Ni8AgCu4Sn3 [Pmmm] | AM05 | DOS near EF (about ±0.4 eV): 0.482 states/eV per atom
TiTa2W3 [#123], Hf substituting for Ta (Hf_Ta), substituted fraction x = 1/8 | r2SCAN+SOC | DOS near EF (about ±0.4 eV): 1.087 states/eV per atom
FeCo3PtNi3 [#10] | DFT (PBEsol) | DOS near EF (about ±0.4 eV): 1.111 states/eV per atom | spin polarization ratio near the Fermi energy: -54.20 % | maximum local spin moment: 2.720 Bohr magnetons
MgYIn [P-62m], Zn substituting for Mg, 11.1% Zn | DFT (LDA) | DOS near EF (about ±0.4 eV): 0.332 states/eV per atom
TiBi2FeO6 [#146], neutral Bi vacancy defect (v_Bi) (site 1 of 2), 30-atom supercell | DFT (PBEsol) | DOS near EF (about ±0.4 eV): 0.087 states/eV per atom | spin polarization ratio near the Fermi energy: -29.73 % | total magnetic moment per cell: 15 Bohr magnetons | maximum local spin moment: 3.820 Bohr magnetons
NbWMo2Co12 [#44] | r2SCAN+rVV10 | DOS near EF (about ±0.4 eV): 0.643 states/eV per atom | spin polarization ratio near the Fermi energy: -4.14 % | maximum local spin moment: 0.755 Bohr magnetons
Al5Ge [#65], neutral Ge vacancy defect (v_Ge), 36-atom supercell | hybrid DFT (HSE06) | DOS near EF (about ±0.4 eV): 0.369 states/eV per atom
ordered Zr0.8Ti0.2N [#166] | MVS | DOS near EF (about ±0.4 eV): 0.344 states/eV per atom
CuTiGe [#139], Ga substituting for Ge (Ga_Ge), substituted fraction x = 1/18 | SG4 | DOS near EF (about ±0.4 eV): 0.459 states/eV per atom
Ta5Mo3 [I4mm], Zr substituting for Ta (site 1 of 4), 1 in 20 | TM | DOS near EF (about ±0.4 eV): 0.943 states/eV per atom
MgAg2TeSe4 [#74] | HISS | DOS near EF (about ±0.4 eV): 0.091 states/eV per atom
Heusler Co2MnGa [Fm-3m] | r2SCAN+rVV10 | DOS near EF (about ±0.4 eV): 0.763 states/eV per atom | spin polarization ratio near the Fermi energy: 11.43 % | maximum local spin moment: 2.974 Bohr magnetons [expt.: ordered moment = 3 μB (L21, for Mn)]
ScRhNiZn [#216], neutral Sc-on-Zn antisite (Sc_Zn), 32-atom supercell | WC | DOS near EF (about ±0.4 eV): 0.502 states/eV per atom
Pt3AuSb8 [R-3], Sn substituting for Sb (next to 1 Au, 2 Pt and 1 Sb), 1 in 16 | DFT (PBEsol) | DOS near EF (about ±0.4 eV): 0.268 states/eV per atom
Ta2W2SSe7 [#6], neutral Se vacancy defect (v_Se) (site 7 of 7), 24-atom supercell | r2SCAN+rVV10 | DOS near EF (about ±0.4 eV): 0.431 states/eV per atom
Y2ZnAl [#123] | hybrid DFT (HSE06) | DOS near EF (about ±0.4 eV): 0.468 states/eV per atom
Sc15Mo3N16F2 [#5], middle one of the dopant pairs | DFT (LDA) | DOS near EF (about ±0.4 eV): 0.293 states/eV per atom
Ba2Zn3In4Sn [#115], Sr substituting for Ba (Sr_Ba), 25% Sr-doped | DFT (PBEsol) (remark: doubtful: the k-mesh, or the interpolation on it, may be too coarse) | DOS near EF (about ±0.4 eV): 0.349 states/eV per atom
Pt2Cu3Al2 [#160] | DFT (r2SCAN) | DOS near EF (about ±0.4 eV): 0.399 states/eV per atom
Hf3Zr2S6Te4 [#1], neutral S vacancy defect (v_S) (site 4 of 6), 30-atom supercell | r2SCAN+D3(BJ) | DOS near EF (about ±0.4 eV): 0.376 states/eV per atom
ScFe2Pt9 [P4/mmm], Co substituting for Pt (site 4 of 4), 11.1% Co | BLYP (remark: not the ground state) | DOS near EF (about ±0.4 eV): 0.846 states/eV per atom | spin polarization ratio near the Fermi energy: -27.20 % | total magnetic moment per cell: 10.14 Bohr magnetons | maximum local spin moment: 3.290 Bohr magnetons
CaSc4Se5 [#12], neutral Se vacancy defect (v_Se) (next to 6 Sc), 30-atom supercell | OFR2 | DOS near EF (about ±0.4 eV): 0.555 states/eV per atom
Ti2Rh4Ni2B [I4/mmm], Hf substituting for Ti, 1 in 8 | vdW-DF-C09 | DOS near EF (about ±0.4 eV): 0.558 states/eV per atom
Hf2Nb2In [I4/mmm], Sn substituting for In, 1 in 5 | WC | DOS near EF (about ±0.4 eV): 0.889 states/eV per atom
molybdenum borocarbide [#63], Si substituting for C (Si_C), substituted fraction x = 1/8 | hybrid DFT (HSE06) | DOS near EF (about ±0.4 eV): 0.286 states/eV per atom
MgTaRu2 [Fm-3m] | LAK | DOS near EF (about ±0.4 eV): 0.699 states/eV per atom
Pu4SbP3 [Pm-3m] | hybrid DFT (HSE06) | DOS near EF (about ±0.4 eV): 0.841 states/eV per atom | spin polarization ratio near the Fermi energy: 94.26 % | maximum local spin moment: 4.843 Bohr magnetons
Ti3Pd5 [#123], In substituting for Ti (In_Ti) (next to 9 Pd and 5 Ti), 16.7% In-doped | LAK | DOS near EF (about ±0.4 eV): 0.599 states/eV per atom
Sc2NiAl [#25], neutral Sc vacancy defect (v_Sc) (14-fold site), 32-atom supercell | r2SCAN+rVV10 | DOS near EF (about ±0.4 eV): 0.610 states/eV per atom
Sr6Sb3O2 [#139] | AM05 | DOS near EF (about ±0.4 eV): 0.569 states/eV per atom
Zr3Pd2Al [#123] | hybrid DFT (HSE06) | DOS near EF (about ±0.4 eV): 0.724 states/eV per atom
Sr2Ni3RuGe4 [#21] | HSEsol | DOS near EF (about ±0.4 eV): 0.373 states/eV per atom